Task: estimate the r²SCAN+rVV10 shifted to the HSE06 gap result for Cl2Cs2K2O in I4/mmm.
Answer: computed absorption onset energy minus bandgap 0.27 eV, direct absorption edge (α = 10 μm⁻¹) 4.25 eV, α at 589 nm (direct transitions only) 0.00 per μm and ideal PCE at 0.5 μm absorber thickness (direct transitions only) 6.2 %

Task: estimate the r2SCAN result for Fe16Si7U6 in Fm-3m.
Answer: U magnetic moment -2.09 μ_B

Q: What does r2SCAN give for Ag6La5Sr in Cmmm?
A: The ρλ figure of merit along the worst transport axis is 20.9 ×10⁻¹⁶ Ω m².

Q: What does r2SCAN give for Ba3IrLiO6 in C2/c?
A: The heat of formation is -2.27 eV/atom.

Q: What does r²SCAN+U give for LiFe(SeO3)2 in I-42d?
A: The hull distance is 0.0 meV/atom and the mass density is 3.68 g/cm3.

Task: estimate the HSE06 result for AgBr6CdNa2 in P1.
Answer: largest magnitude of the magnetisation integrated over one Ag-centred atomic sphere 0.31 μ_B and largest magnitude of the magnetisation integrated over one Br-centred atomic sphere 0.12 μ_B

Q: What does r²SCAN+rVV10 give for Cs2DyErSe4 in P-3m1?
A: The conduction-band effective mass is 0.48 m₀.

Task: estimate the r²SCAN+rVV10 result for Ba2IrNi in R3m.
Answer: average net Bader charge per Ba atom 0.86 e, average net Bader charge per Ni atom -0.38 e and average net Bader charge per Ir atom -1.31 e

Task: estimate the r2SCAN result for Ba3PdZn in P21/m.
Answer: modulus of rigidity (G) 6.5 GPa, Young's modulus (Y) 17.2 GPa, Poisson coefficient 0.33, mass density 5.12 g/cm3, modulus of hydrostatic compression 14.6 GPa and universal anisotropy factor AU 1.7

Task: estimate the r2SCAN result for Ba2DyO6Re in Fm-3m.
Answer: real permittivity ε′ at 633 nm 2.7 and imaginary relative permittivity (2nk) at 633 nm 0.06

Q: What does r2SCAN give for AuLa3O6 in P2/m?
A: The C11 is 200 GPa, the C12 is 96.5 GPa, the C13 is 102 GPa, the C22 is 281 GPa, the C23 is 60.4 GPa and the C33 is 160 GPa.

Q: What does r²SCAN+rVV10 give for CsKSe3Si in C2/m?
A: The heat of formation is -1.16 eV/atom.

Task: estimate the r²SCAN+rVV10 result for HgI3Li in Cmc21.
Answer: conduction-band mass along the layers 0.40 m₀, electron density-of-states effective mass 0.47 m₀, effective density of states in the conduction band at 300 K 8.2e+18 cm^-3, E_CB2 − E_CB1 0.23 eV, hole effective mass mh* 2.0 m₀ and mh* (∥ layers) 2.3 m₀

Task: estimate the HSE06 result for C7H14MnO12 in P-1.
Answer: computed smallest direct band-gap energy Eg,dir 3.10 eV

Task: estimate the r²SCAN+rVV10 result for BrCl3K in P1.
Answer: conduction-band effective mass 1.40 m₀

Task: estimate the r2SCAN result for beta-Al2TiO5 in Cmcm.
Answer: m*h,∥c 0.71 m₀, hole eff. mass (b direction) 1.2 m₀ and a-axis hole effective mass 3.0 m₀

Q: What does r²SCAN+rVV10 give for BaCu4Sr3 in P3m1?
A: The ρλ figure of merit along the worst transport axis is 26.9 ×10⁻¹⁶ Ω m².

Task: estimate the r2SCAN result for NiSb3Zr5 in P63/mcm.
Answer: average net Bader charge per Zr atom 1.21 e, average net Bader charge per Ni atom -1.35 e and average net Bader charge per Sb atom -1.56 e

Task: estimate the r2SCAN result for IrNbZn in P-62m.
Answer: absolute value of eQV_zz/h at the zinc nucleus 9.20 MHz and highest nuclear quadrupole resonance frequency of zinc 2.57 MHz

Q: What does r2SCAN give for La2O7SbSc in Imma?
A: The electron density-of-states effective mass is 0.62 m₀, the effective density of states in the conduction band at 300 K is 1.2e+19 cm^-3, the E_CB2 − E_CB1 is 1.28 eV, the hole effective mass mh* is 1.3 m₀, the hole DOS mass mdh is 1.7 m₀ and the Nv at 300 K is 5.7e+19 cm^-3.

Q: What does r2SCAN give for ZnIn2GeN4 in I-42m?
A: The modulus of rigidity (G) is 72.0 GPa, the Young's modulus (Y) is 187 GPa, the Poisson coefficient is 0.30, the mass density is 6.57 g/cm3, the modulus of hydrostatic compression is 158 GPa and the universal anisotropy factor AU is 1.0.

Task: estimate the r²SCAN+U shifted to the HSE06 gap result for CrLu2MgO6 in P-1.
Answer: n(0) 2.14, high-frequency dielectric constant 4.60, real part of the complex refractive index at 589 nm 2.24, birefringence in the long-wavelength limit 0.191, double refraction for 589 nm light 0.295 and direct absorption edge (α = 1 μm⁻¹) 2.71 eV

Q: What does r2SCAN give for Ga2IrPt in P4/mmm?
A: The abs. cross section per particle volume (small sphere in water, 400–700 nm) is 16 μm²/μm³ and the abs. cross section per particle volume (small sphere in water, 700–1350 nm) is 6.1 μm²/μm³.

Q: What does r2SCAN give for BaCoZnGa2 in P4/mmm?
A: The Ba magnetic moment is 0.08 μ_B and the Co magnetic moment is 0.70 μ_B.